DFT results

Crystal & Symmetry & Theory & Shear modulus [GPa] & Young's modulus [GPa] \\
\hline
CoNi₃Si₄ (cobalt nickel silicide) & P2₁/m & DFT (r2SCAN) & 90 & 233 \\
Mn₂Si(P₂O₇)₂ & C2/c & r2SCAN+U & 42 & 101 \\
intermetallic CaPtSn₂ & Immm & DFT (r2SCAN) & 21 & 57 \\
intermetallic VNi₁₂AuZn₂ & I4/mmm & DFT (r2SCAN) & 86 & 226 \\
YSc₄SbAs₄ & I4/m & DFT (r2SCAN) & 53 & 132 \\
Ba₃Bi₂Al₂O₃ (barium bismuth aluminum oxide) & R32 & DFT (r2SCAN) & 25 & 62 \\
Cu3Ta4O12 & Im-3 & DFT (r2SCAN) & 100 & 262 \\
tetragonal TiSnO₃ & - & DFT (r2SCAN) & 41 & 103 \\